crystal & symmetry & system & method & remark & result \\
\hline
Zn$_{3}$Sc$_{2}$Si & Fmmm & neutral zinc-site vacancy (VZn) (site 1 of 2), 36-site supercell & vdW-DF2 & - & DOS within ~0.4 eV of E$_{F}$ 0.571 states/eV per atom \\
Ti$_{2}$Te & I4/mmm & zirconium replacing titanium (ZrTi), 1 out of 18 & r2SCAN-L & - & DOS within ~0.4 eV of E$_{F}$ 0.893 states/eV per atom \\
AlZnCu$_{2}$Se$_{4}$ & I-42m & gallium replacing aluminum (GaAl), 1 out of 4 & PBEsol & - & DOS within ~0.4 eV of E$_{F}$ 0.472 states/eV per atom \\
TaZr$_{2}$TiSe$_{8}$ & P2/m & - & LDA & - & DOS within ~0.4 eV of E$_{F}$ 0.409 states/eV per atom \\
Cu$_{5}$Ge & R32 & gallium replacing germanium (GaGe), 1 out of 4 & PBEsol & - & DOS within ~0.4 eV of E$_{F}$ 0.283 states/eV per atom \\
rock-salt InAs & - & sulfur replacing arsenic (SAs), 1 out of 16 & r2SCAN+SOC & doubtful & DOS within ~0.4 eV of E$_{F}$ 0.477 states/eV per atom \\
AgScLa$_{2}$ & P4mm & neutral silver on the scandium site (AgSc), 32-site supercell & r2SCAN & - & DOS within ~0.4 eV of E$_{F}$ 1.249 states/eV per atom \\
Nb$_{2}$Zr$_{4}$Hf$_{2}$CN$_{7}$ & C2/m & dopants close together & PBEsol & - & DOS within ~0.4 eV of E$_{F}$ 0.359 states/eV per atom \\
CdTa$_{11}$Se$_{24}$ & P31m & - & HSEsol & - & DOS within ~0.4 eV of E$_{F}$ 0.473 states/eV per atom \\
FeIr3 & Pm-3m & Ni substituting for Fe, 1 in 8 & TASK & - & DOS within ~0.4 eV of E$_{F}$ 0.854 states/eV per atom; electron spin polarization in an energy window around E$_{F}$ 6.09 %; net magnetic moment of the simulation cell (spin only) 30.56 μB; largest on-site spin moment 3.471 μB \\
Zn$_{8}$Hf & I4/mmm & neutral zinc-site vacancy (VZn) (next to 2 Hf and 10 Zn), 27-site supercell & HSE06 & - & DOS within ~0.4 eV of E$_{F}$ 0.291 states/eV per atom \\
Ti$_{6}$N$_{5}$ & C2/m & - & r2SCAN & - & DOS within ~0.4 eV of E$_{F}$ 0.409 states/eV per atom \\
NbTi$_{2}$HfN$_{4}$ & P4mm & - & HSE03 & - & DOS within ~0.4 eV of E$_{F}$ 0.335 states/eV per atom \\
CoTaSi & Pnma & - & r2SCAN+rVV10 & - & DOS within ~0.4 eV of E$_{F}$ 0.387 states/eV per atom \\
Pt$_{2}$TaHfSi$_{2}$ & Pmn2$_{1}$ & - & LDA & - & DOS within ~0.4 eV of E$_{F}$ 0.441 states/eV per atom; mixing enthalpy with respect to Pnma HfPtSi and Pnma TaPtSi 4.661 meV per atom \\
AuAsTe & P2$_{1}$/c & - & HSE06 & - & DOS within ~0.4 eV of E$_{F}$ 0.179 states/eV per atom \\
Sn$_{3}$TaS$_{8}$ & P-3m1 & arsenic replacing sulfur (AsS) (site 4 of 4), 1 out of 24 & BEEF-vdW & - & DOS within ~0.4 eV of E$_{F}$ 0.282 states/eV per atom \\
A15 Mo$_{3}$Si & Pm-3n & hafnium replacing molybdenum (HfMo), dopant: Hf, 16.7% & HSE06 & - & DOS within ~0.4 eV of E$_{F}$ 0.365 states/eV per atom \\
Au$_{3}$La & P6$_{3}$/mmc & - & PBEsol & - & DOS within ~0.4 eV of E$_{F}$ 0.398 states/eV per atom \\
Sn$_{2}$CuPt$_{9}$ & P4/mmm & gallium replacing platinum (GaPt) (site 4 of 4), 1 out of 18 & HSE06 & - & DOS within ~0.4 eV of E$_{F}$ 0.393 states/eV per atom \\
InAu$_{2}$Y$_{2}$ & P4/mbm & neutral gold-site vacancy (VAu), 30-site supercell & HSE06 & - & DOS within ~0.4 eV of E$_{F}$ 0.518 states/eV per atom \\
iron(II) molybdate & F-43m, no. 216 & N$_\text{O}$ defect, 1-in-16 replacement & HSE06 & - & DOS within ~0.4 eV of E$_{F}$ 0.005 states/eV per atom; net magnetic moment of the simulation cell (spin only) 17 μB; largest on-site spin moment 3.889 μB \\
AlMg$_{4}$Ca$_{5}$ & P4/mmm & neutral calcium-site vacancy (VCa) (site 1 of 3), 40-site supercell & LDA & - & DOS within ~0.4 eV of E$_{F}$ 0.787 states/eV per atom \\
IrPdCoNiSi2 & Pmm2 & - & PBEsol+SOC & - & DOS within ~0.4 eV of E$_{F}$ 0.732 states/eV per atom \\
A15 V3Pd & Pm-3n & Mn substituting for Pd, 1 in 8 & PBEsol & - & DOS within ~0.4 eV of E$_{F}$ 1.214 states/eV per atom \\
La4AgZn3 & P4/mmm & Y substituting for La (next to 4 Ag, 6 La and 4 Zn), 1 in 16 & r2SCAN & - & DOS within ~0.4 eV of E$_{F}$ 0.904 states/eV per atom \\
TaWMo5 & I4mm & neutral Mo vacancy (site 4 of 5), 35-atom cell & r2SCAN & - & DOS within ~0.4 eV of E$_{F}$ 0.558 states/eV per atom \\
Ni$_{3}$PdSr$_{2}$As$_{4}$ & P-4m2 & antimony replacing arsenic (SbAs) (site 3 of 3), dopant: Sb, 25% & optB86b-vdW & - & DOS within ~0.4 eV of E$_{F}$ 0.594 states/eV per atom \\
Sn$_{2}$InAg$_{7}$Au$_{2}$ & Amm2 & neutral tin-site vacancy (VSn) (next to 6 Ag, 2 In and 4 Sn), 36-site supercell & vdW-DF & doubtful & DOS within ~0.4 eV of E$_{F}$ 0.244 states/eV per atom \\
Al$_{4}$CuAg$_{3}$La$_{2}$ & P-4m2 & gallium replacing aluminum (GaAl) (site 2 of 3), dopant: Ga, 12.5% & MVS & - & DOS within ~0.4 eV of E$_{F}$ 0.540 states/eV per atom \\
A15 Nb$_{3}$Ge & - & platinum replacing germanium (PtGe), 1 out of 8 & revTPSS & - & DOS within ~0.4 eV of E$_{F}$ 1.002 states/eV per atom \\
HfZrTiN2 & Cm & - & PBEsol & - & DOS within ~0.4 eV of E$_{F}$ 0.455 states/eV per atom; mixing enthalpy with respect to C2/m Zr$_{2}$TiN$_{2}$ and C2/m Hf$_{2}$TiN$_{2}$ 1.968 meV per atom \\